Computed values

FePZr [#62]; DFT-PBE; formation energy per atom -1.09 eV/atom